Simulation summary

1. Ni₅SnGe (P4/mmm), arsenic dopant on a germanium site, 1 in 4: r2SCAN meta-GGA lattice constant a 3.730 Å, c-axis length 6.423 Å, ⟨d⟩ from the doped site to its 8 NNs 2.319 Å, volumetric strain based on volume per atom 0.003 %
2. Co3Ag2PdSb6 (R-3): PBEsol+DMFT maximum PM-phase persistent d-shell moment 0.222 Bohr magnetons, max. instantaneous d moment 1.356 Bohr magnetons, mass enhancement m*/m 1.297
3. ordered CsCuCdSe₁.₅S₀.₅ (Cm): vdW-DF-cx+U (remark: doubtful: it includes the strain energy of another functional's geometry) formation energy referenced to the Cmme phases of CsCuCdSe₂ and CsCuCdS₂ 1.765 meV atom⁻¹
4. HgZn₂S₃ (Imm2): HSE06 hybrid DFT theoretical energy gap 2.0 eV
5. K₂SrBe₂F₈ (R-3m), boron dopant on a beryllium site, 1 in 8: DFT (PBEsol) substitution energy E_sub 4.9 eV
6. CsSnFBr₂ (P2₁/m): PET-MAD-S 1.6 (machine-learned potential) formation enthalpy -1.9 eV atom⁻¹
7. PdNi (P3m1): DFT (PBEsol) K0 209 GPa
8. InGaS2 (P21/m), (100) surface, 12.7 Å film: r2SCAN+D3(BJ)-ATM γ_surf 0.2 J m⁻²